Simulation summary

r²SCAN+rVV10 gives the reaction Si-O + H2 → Si-H + H-O of one molecule with one Si-O bond in non-crystalline Si<sub>4</sub>O<sub>5</sub>N<sub>2</sub> (at one 1.65 Å bond picked for a low transition state and for a low product, with the attacked Si bonded to 2 O and 2 N, and the leaving O to 2 Si at an angle of 91° to the bond, at the transition state) (remark: a learned potential made the glass; other bonds change too) a Bader effective charge of the Si being attacked of 3.11 e, an AIM charge on the departing oxygen atom of -1.51 e, a Bader charge q of the attacking H from the incoming molecule of -0.47 e and a q<sub>Bader</sub>(transferred H) of 0.37 e.
r²SCAN+rVV10 predicts that a 5-layer stack of H-MoTe2 in AbA CaC BcB CaC AbA stacking (sites labeled bottom to top, uppercase for anions and lowercase for cations) has a vdW gap d<sub>vdW</sub> between layers 1 and 2 from the bottom (atomic plane to atomic plane) of 3.567 angstrom, a vdW gap d<sub>vdW</sub> between layers 2 and 3 from the bottom (atomic plane to atomic plane) of 3.560 angstrom, a vdW gap d<sub>vdW</sub> between layers 3 and 4 from the bottom (atomic plane to atomic plane) of 3.560 angstrom and a vdW gap d<sub>vdW</sub> between layers 4 and 5 from the bottom (atomic plane to atomic plane) of 3.567 angstrom.
harmonic transition-state theory on optB88-vdW//rev-vdW-DF2 gives the elementary step CH<sub>3</sub>C(O)CHC(CH<sub>2</sub>)O* → CH<sub>3</sub>CCHC(CH<sub>2</sub>)O* + O* on the Al/Cu-terminated θ-CuAl<sub>2</sub>(101) surface (remark: the same calculation in rev-vdW-DF2 missed its lab check on barriers) a log10(k<sub>1</sub>/s⁻¹), forward step, T = 200 °C of 7.6, a log10(k<sub>1</sub>/s⁻¹), forward step, T = 300 °C of 8.5, a log10(k<sub>1</sub>/s⁻¹), forward step, T = 400 °C of 9.1 and a base-10 logarithm of the per-site reverse rate constant in s⁻¹ at 300 °C and unit coverages of -0.8.
r²SCAN ΔSCF predicts that a hydroxyl's O at interstitial H (charge +1) in low-density a-InGaZnO<sub>4</sub> (ρ = 5.24 g/cm³) (remark: a learned potential made the glass; without the cell's charged background, about 0.2 eV higher per unit of positive charge; some sites aren't minima in HSE06; some sites include a lasting rearrangement of the glass) has a mean O 1s core-level binding-energy shift over 36 sites (relative to the O mean in the defect-free film) of 1.55 eV, an O 1s chemical shift with respect to the average O 1s binding energy in the defect-free film, lowest of 36 sites of 0.50 eV and a highest O 1s core-level shift among 36 sites, relative to the mean O 1s binding energy of the defect-free film of 2.22 eV.
r²SCAN with a full core hole predicts that an O atom (neighbours Ga at 1.94 Å (which has 3 O), Ga at 1.94 Å (5 O), In at 2.12 Å (6 O); 3.54 Å from the defect) at an O vacancy (charge 0; the missing O was bonded to 3 Ga; nearest metals Ga at 1.9 Å, Ga at 2.2 Å, Ga at 2.4 Å, Ga at 2.6 Å and Ga at 3.9 Å) in non-crystalline In-Ga oxide of metal composition In:Ga = 1:5 (broadening = 1 eV, energy calibrated to expt. ZnO peak) (remark: such values missed their lab check; a learned potential made the glass) has an oxygen K-edge XAS onset (0.25 Mb cross-section threshold) of 531.62 eV, a center of mass of the O K-edge XAS spectrum between 528 and 548 eV of 538.60 eV, a location of the 1st of 3 maxima in the O K-edge absorption cross-section of 533.5 eV, an energy position of oxygen K-edge XANES peak 2 of 3 of 537.1 eV and a photon energy at the 3rd of 3 O K-edge absorption maxima of 539.5 eV.
RPBE//rev-vdW-DF2 gives adsorbed cyclic CH<sub>2</sub>CHCHCHCHCH on the RuAl(110) surface exposing both Al and Ru (remark: the same calculation in rev-vdW-DF2 missed its lab check) a formation energy relative to CH<sub>4</sub>(g) and H<sub>2</sub>(g) of 6.73 eV.
PBEsol ΔSCF on r²SCAN+rVV10 geometries predicts that a surface Mo atom (bonded to 10 Mo, and to W of the adsorbate; level with the adsorbate-free surface's top heavy atom) beside intact adsorbed W(NtBu)2(NMe2)2 on adsorbate-free Mo (110) facet (0.65 nm⁻² coverage) (remark: its lab check passed, but had no case like this; partly dissociated, with a bond stretched by over 18%; at best metastable, as a reacted form is lower) has a binding energy of the Mo 3d5/2 photoemission line (zero at the Fermi level, calibrated using one measured line) of 227.63 eV and a Mo 3d5/2 BE shift from the substrate signal of -0.26 eV.
TASK gives B_Si near the interface of HfO<sub>2</sub>/SiO<sub>2</sub> on Si<sub>0.75</sub>Ge<sub>0.25</sub>(001) strained to the lattice constant of Si (0.0 Å below interface 1 on the Si<sub>0.75</sub>Ge<sub>0.25</sub> side, top SiO<sub>2</sub>/Si<sub>0.75</sub>Ge<sub>0.25</sub>(001) interface) (remark: one site in one model; shallow levels aren't counted) a most stable defect charge state with the Fermi energy at the valence-band maximum of Si<sub>0.75</sub>Ge<sub>0.25</sub> of 0.00 e and a favored charge state under n-type-limit conditions, E<sub>F</sub> = E<sub>C</sub> of Si<sub>0.75</sub>Ge<sub>0.25</sub> of -1 e.
ωB97M-V/SMD//B3LYP-D4 gives the H<sub>3</sub>PO<sub>4</sub>-assisted Si-Ge hydrolysis step in aqueous etching of SiGe (modeled by the Si(OH)<sub>3</sub>-GeH<sub>3</sub> cluster) (with 3 extra explicit water molecules and 1 M etchant, via an associative route) (remark: this method missed its lab check; the change with temperature is unreliable; ωB97M-V's barriers for Ge and SiGe are far above those from measured etch rates) a ΔG‡(80 °C, largest rise from reactants or any earlier minimum) of 101.5 kJ/mol, a log10 of the reaction rate per bond in 1/s from the Eyring equation at 80 °C with 1 M etchant of -2.2, a ΔG‡(160 °C, largest rise from reactants or any earlier minimum) of 118.9 kJ/mol and a log10 of the reaction rate per bond in 1/s from the Eyring equation at 160 °C with 1 M etchant of -1.4.
r²SCAN + one-dimensional multiphonon theory with HSE06 coupling gives C incorporated on the O sublattice (CO) in hexagonal La<sub>2</sub>O<sub>3</sub> in P-3m1, no. 164 (spin-polarized, total moment 2 μB at charge state +2 and 1 μB at charge state +1) (remark: one charge is never the lowest (negative U); the host also self-traps holes; such values missed their lab check badly, and real capture can be far faster) a direct MPE hole capture cross section at 300 K (initial charge +1) of 7.7e-23 cm².
RPBE//rev-vdW-DF2 gives Al(CH<sub>3</sub>) adsorbed on Ir(100) (slab cell with a surface area of 1.19 nm²) (remark: not checked against measurements; a forced packing, past saturation) an average formation energy per adsorbate at a coverage of 10.9 nm⁻², relative to bulk Al and gas-phase CH<sub>4</sub> and H<sub>2</sub> of -0.76 eV, an average formation energy per adsorbate at a coverage of 11.8 nm⁻², relative to bulk Al and gas-phase CH<sub>4</sub> and H<sub>2</sub> of -0.39 eV and an average formation energy per adsorbate at a coverage of 13.4 nm⁻², relative to bulk Al and gas-phase CH<sub>4</sub> and H<sub>2</sub> of 0.35 eV.
DFT-PBEsol gives a 2-atom Pd cluster on the bare, p(2×2)-reconstructed Ge(100) surface with buckled dimers (minimum-energy geometry found, adsorbate–surface reaction allowed) (remark: the same calculation in r2SCAN+rVV10 missed its lab check; an atom lies within the surface; the lowest form lies wholly beneath the top layer; it reacts with the surface, and a lower structure may well be missing) a binding energy per atom relative to isolated adatoms (positive = bound) of -0.16 eV, an E/atom above the bulk metal of -0.15 eV and an average binding energy per atom of the supported cluster, free-atom reference (positive = bound) of 4.60 eV.